PdAs2O6 (P-31m) by DFT-HSE06 => computed least direct gap 3.57 eV, density 6.17 g/cm³, energy above competing phases -21 meV/atom